Simulation summary

At the DFT-r2SCAN level, the (110) surface of Th3Co3Sb4 in I-43d shows an E_surf of 1.1 J/m^2. According to DFT-r2SCAN, the (0 1 0) surface plane of orthorhombic Pt2RhSi in No. 63 has an E_surf of 1.7 J/m^2.